Mg2AgZn2Hg (C2/m)
functional: WC
atomic volume: 17.7 Å^3/atom

S1 Se5 Ti3 (P3m1)
functional: r²SCAN+rVV10
atomic volume: 21.6 Å^3/atom